Simulation summary

* hexagonal tantalum copper silicide (TaCuSi) [P63/mmc]: OFR2 calculated band gap 0.0 eV
* Hf2CAs [P63/mmc], -1% biaxial strain in the (0001) plane: PET-MAD-S 1.6 (machine-learned potential) energy relative to the unstrained cell 3.001 meV/atom, mean in-plane stress, positive in tension -3.105 GPa
* rhombohedral ZnGeS3 [R-3]: PBEsol (remark: doubtful: it relaxed to a cell whose proportions differ from the given one's by over 8%) formation energy -0.4 eV per atom
* hexagonal tungsten nitride (WN) [P63mc], +1.6% biaxial strain in the (0001) plane: SCAN calculated band gap 0.0 eV
* cubic barium gallium niobium oxide (Ba2GaNbO6) [Fm-3m]: MACE-MPA-0 (machine-learned potential) lowest optical phonon at the zone centre (negative if imaginary) 122.4 cm⁻¹
* Ca2AlTaO6 [Fm-3m], on the lattice of Sr2AlTaO6: r²SCAN (remark: doubtful) hole mass (harmonic mean over directions) 1.175 m_e
* tetragonal Rb2GeClBr5 [I4mm], +1.6% biaxial strain in the (001) plane: HSE06 (remark: doubtful) hole mass (harmonic mean over directions) 1.396 m_e
* C14 TiCr2 [P63/mmc], -3% biaxial strain in the (0001) plane: r2SCAN+rVV10 density of states within about 0.4 eV of the Fermi level 0.715 states/eV per atom, energy relative to the unstrained cell 25.29 meV/atom, mean in-plane stress, positive in tension -10.02 GPa
* CsRbMgFeH6 [P3m1]: HSE06 calculated smallest direct gap 3.648 eV, shear modulus (Hill average) 13.65 GPa, Young's modulus (Hill average) 34.08 GPa, elastic constant C11 37.17 GPa, elastic constant C12 14.56 GPa, elastic constant C13 -0.02 GPa
* triclinic PbFe4As10O22 [P-1], +1% biaxial strain in the (001) plane: rVV10 (remark: not the ground state; without LO-TO splitting) highest zone-center phonon frequency 725 cm⁻¹
* monoclinic Mg3ZnSe3Te [Pm]: r²SCAN mean electron effective mass 0.19 electron masses
* hexagonal CaIr5 intermetallic [P6/mmm]: r²SCAN volume 17 Å³ per atom
* cubic AsSb [Fm-3m]: rev-vdW-DF2 (remark: doubtful: the k-mesh, or the interpolation on it, may be too coarse) density of states within about 0.2 eV of the Fermi level 0.290 states/eV per atom, mean Fermi velocity 7.021 10⁵ m/s
* triclinic C10H8FNO2S [P-1]: r²SCAN (remark: doubtful) mean electron effective mass 4.65 electron masses
* monoclinic francium yttrium lutetium sulfide (Fr3YLu2S6) [C2/m]: DD-r2SCANH calculated band gap 3.7 eV
* tetragonal Cu5Ir intermetallic [P4/mmm]: r2SCAN+rVV10 density of states within about 0.2 eV of the Fermi level 0.613 states/eV per atom
* Zn2OCl2 [Fddd], +1.5% uniaxial strain along [001], other dimensions held: PBEsol energy relative to the unstrained cell 1.554 meV/atom, uniaxial stress, positive in tension 2.124 GPa
* C4H3BrN2 [P21/c]: rVV10 lowest optical phonon at the zone centre (negative if imaginary) 24.18 cm⁻¹
* trigonal Rh5Ni intermetallic [P-3m1]: HSE06 formation energy -0.1 eV per atom
* Au2MgZn [P4/mmm], on the lattice of Au2AgZn: r²SCAN density of states within about 0.2 eV of the Fermi level 0.240 states/eV per atom, mean Fermi velocity 11.18 10⁵ m/s
* Pu2SOBr2 [P-4m2]: HSE06 net magnetic moment 1.7 μB per atom
* orthorhombic chromium manganese arsenide (CrMnAs2) [Pmn21], +1% biaxial strain in the (100) plane: HSE06 (remark: doubtful: it relaxed to a cell whose proportions differ from the given one's by over 8%) density of states within about 0.2 eV of the Fermi level 0.247 states/eV per atom, spin polarisation near the Fermi level 90.02 %, largest spin moment on one atom 4.171 μB, energy relative to the unstrained cell 1.742 meV/atom, mean in-plane stress, positive in tension 1.523 GPa
* tetragonal rubidium nickel chloride (Rb2NiCl5) [I4mm]: MACE-MPA-0 (machine-learned potential) lowest optical phonon at the zone centre (negative if imaginary) 48.55 cm⁻¹
* elpasolite Cs2NaScCl6, +1% biaxial strain in the (001) plane: mBEEF (remark: doubtful: the result may have an error that comes from the set-up or the analysis) mean electron effective mass 4.36 electron masses
* hexagonal SiGe [P-6m2], -1.5% biaxial strain in the (10-10) plane: HSE06 lattice constant c 12.65 Å, density 4.020 g/cm³, mean distance to the nearest neighbour 2.364 Å, shortest distance from Ge to its first shell of neighbours 2.370 Å, longest distance from Ge to its first shell of neighbours 2.446 Å, strain normal to the (10-10) plane 0.648 %
* tetragonal vanadium hafnium sulfide (VHfS4) [I-4], spins ferromagnetic: MS-B86bl largest spin moment on one atom 0.994 μB
* cubic LiAg2 intermetallic [Fd-3m]: SevenNet-0 (machine-learned potential) longitudinal speed of sound in a polycrystal 3.688 km/s, transverse speed of sound in a polycrystal 1.719 km/s, elastic Debye temperature 211.2 K
* C18H14O2Se2 [P-1], -1.5% biaxial strain in the (010) plane: r2SCAN+rVV10+SOC (remark: doubtful) mean electron effective mass 1.03 electron masses
* monoclinic MnZn6Ga6 intermetallic [C2/m]: PBEsol+SOC density of states within about 0.4 eV of the Fermi level 0.430 states/eV per atom, largest spin moment on one atom 2.604 μB, largest orbital moment on one atom, in size 0.019 μB
* triclinic Co8P8Te5Se3 [P1], -2% biaxial strain in the (001) plane: HSE06 lattice constant a 5.603 Å, lattice constant b 5.706 Å, lattice constant c 11.54 Å, density 7.176 g/cm³, mean distance to the nearest neighbour 2.269 Å, shortest distance from Se to its first shell of neighbours 2.328 Å
* Mn4PdAl5 [P4/mmm]: PET-OMat-S (machine-learned potential) formation energy -0.4 eV per atom
* tetragonal barium lanthanum manganese sulfide (BaLaMn2S5) [P4/mmm], +1.5% biaxial strain in the (001) plane, other dimensions held: PBEsol mean distance to the nearest neighbour 2.537 Å, shortest distance from S to its first shell of neighbours 2.311 Å, longest distance from S to its first shell of neighbours 2.395 Å